DFT results

(CH3)2NNH2* → N(CH3)2* + NH2* on CH2CHCHCH2-precovered Ru(0001) (2.0 CH2CHCHCH2/nm²), 1.02 nm² cell by harmonic transition-state theory on r2SCAN+rVV10//rev-vdW-DF2 (remark: the same calculation in rev-vdW-DF2 missed its lab check on clean surfaces' barriers; any barrier to entering the layer is left out; may be too fast, as any rise to the separated fragments isn't counted) -> log10 of the reactive uptake coefficient at 300 °C, excluding site blocking by the layer 0.0